Within MACE-MPA-0 (machine-learned potential), a Zr₃Pd₂In(110) slab in P4/mmm, No. 123 (8.9 Å film) is found to have a surface formation energy of 1.31 J/m2.
a Fe₂Pd₃Au(110) slab in P4/mmm, No. 123 (5.8 Å film) was studied in DFT-HSE06 (remark: doubtful: it includes the strain energy of another functional's geometry), where its surface formation energy equals 1.38 J/m2.
a SrZnGa(112̄0) slab in P6₃/mmc, No. 194 (4.5 Å film) was studied in DFT-r2SCAN, where its surface formation energy equals 0.85 J/m2.
a LiSb₃O₄Cl₂(110) slab in Amm2, No. 38 (3.7 Å film) was studied in DFT-HSE06, where its surface formation energy equals 0.26 J/m2.
Within SevenNet-0 (machine-learned potential), a CaIr₂B₂(010) slab in Fddd, No. 70 (6.9 Å film) is found to have a surface formation energy of 1.43 J/m2.
The (001) surface of LaRh4Ge2 in P42/mnm (9.7 Å film) was studied in DFT-r2SCAN, where its surface formation energy equals 1.88 J/m2.
Within DFT-PBEsol, a HfCu₂Si₂(100) slab in I4/mmm, No. 139 (5.5 Å film) is found to have a surface formation energy of 1.94 J/m2.
Within DFT-PBEsol, a Zr₂Ni₂GeSb(110) slab in I4̄2d, No. 122 (6.3 Å film) is found to have a surface formation energy of 1.75 J/m2.
Within rev-vdW-DF2, a Mg₃PtPd(001) slab in Cmcm, No. 63 (9.1 Å film) (remark: doubtful: it includes the strain energy of another functional's geometry) is found to have a surface formation energy of 1.16 J/m2.
an YNi₂Sb₂(100) slab in P4/nmm, No. 129 (8.7 Å film) was studied in DFT-r2SCAN, where its surface formation energy equals 0.78 J/m2.
Within r2SCAN+rVV10, a MgZrAl(101̄0) slab in P6̄2m, No. 189 (6.8 Å film) (remark: doubtful: it includes the strain energy of another functional's geometry) is found to have a surface formation energy of 1.75 J/m2.
Within DFT-HSE06, an AuNiBi₂(101̄0) slab in P3̄m1, No. 164 (11.3 Å film) (remark: doubtful: it includes the strain energy of another functional's geometry) is found to have a surface formation energy of 0.53 J/m2.
The (001) surface of Ta2MoO6 in P42/mnm (8.5 Å film) was studied in vdW-DF-cx (remark: doubtful: it includes the strain energy of another functional's geometry), where its surface formation energy equals 2.43 J/m2.
a Li₆S₂Se(101) slab in I4/mmm, No. 139 (4.0 Å film) was studied in DFT-r2SCAN (remark: doubtful: it includes the strain energy of another functional's geometry), where its surface formation energy equals 0.49 J/m2.
Within DFT-r2SCAN, the (110) surface of Rh4Co in I4/m (12.5 Å film) is found to have a surface formation energy of 2.65 J/m2.
a Rb₄IrO₄(010) slab in C2/m, No. 12 (9.7 Å film) was studied in DFT-r2SCAN (remark: doubtful: two programs disagree under PBEsol), where its surface formation energy equals 0.64 J/m2.
a NaPSe₃(010) slab in C2/m, No. 12 (15.3 Å film) was studied in SevenNet-0 (machine-learned potential), where its surface formation energy equals 0.08 J/m2.
The (10-10) surface of Ti2Rh3Cu in P-3m1 (11.1 Å film) was studied in DFT-HSE06 (remark: doubtful: it includes the strain energy of another functional's geometry), where its surface formation energy equals 2.43 J/m2.
a Sc₂Zr₂N₃(001) slab in C2/m, No. 12 (10.9 Å film) was studied in DFT-HSE06 (remark: doubtful: it includes the strain energy of another functional's geometry), where its surface formation energy equals 2.11 J/m2.
an YAu₄Zn₃(101̄0) slab in R3̄m, No. 166 (6.4 Å film) was studied in DFT-HSE06 (remark: doubtful: it includes the strain energy of another functional's geometry), where its surface formation energy equals 1.01 J/m2.
a V₃Mo₃Al(001) slab in P1̄, No. 2 (11.4 Å film) was studied in DFT-PBEsol, where its surface formation energy equals 2.66 J/m2.
The (110) surface of NdCu2In in Fm-3m (4.7 Å film) was studied in DFT-r2SCAN, where its surface formation energy equals 0.76 J/m2.
The (11-20) surface of La3P2S in P-3m1 (8.4 Å film) was studied in DFT-r2SCAN, where its surface formation energy equals 1.25 J/m2.
Within PET-MAD-S 1.6 (machine-learned potential), a PtAuAg₂(010) slab in C2/m, No. 12 (4.2 Å film) is found to have a surface formation energy of 1.35 J/m2.